Computed values

Crystal	Space group	Case	Theory	Remark	Result
YLaSi₂	Amm2	-	BLYP	-	ΔH_f -0.6 eV atom⁻¹
SnSb₂O₆	C2/c	-	mBEEF	-	calculated electronic band gap 0.0 eV
Mg₄AlSn	P4/mmm	-	GGA-PBEsol	-	elastic tensor component C33 67.79 GPa; elastic tensor component C44 28.70 GPa; Voigt-Reuss-Hill Poisson ratio ν_VRH 0.265; longitudinal acoustic velocity (polycrystalline average) 5.215 km s⁻¹; transverse elastic wave velocity in the polycrystal 2.950 km s⁻¹; Debye temperature (elastic) 334.8 K
AuNi	Pm-3m	-	OFR2	-	cell volume per atom 14 A^3/atom
Ga₅NP₄	R3m	-	MVS	doubtful: the gap is so narrow that the bands may be inverted	effective mass of electrons 0.14 m0
NaCaLaBr₆	P3	-2.25% biaxial strain in the (11-20) plane, other dimensions held	r²SCAN+SOC	-	strain energy E_s 7.548 meV per atom; average in-plane normal stress (+ tensile, − compressive) -2.011 GPa
NbAu₃	P4/mmm	-	GGA-PBEsol	-	frequency of the lowest Γ-point optical mode (negative values denote imaginary frequencies) 67.22 1/cm
Sb₂Te	P4/nmm	-	rVV10	-	cell volume per atom 33 A^3/atom